compound; symmetry; functional; remark; calculated band gap [eV]
monoclinic K₂TlUBr₆; C2/m; HSE; -; 2.89
hexagonal Pu(BF₄)₃; P6₃/m; r²SCAN+U; -; 1.92
SmMn(SeO3)2Cl; P-1; HSE; 4f levels left out; 4.78
Mn2PtSe6; C2/m; HSE; -; 0.28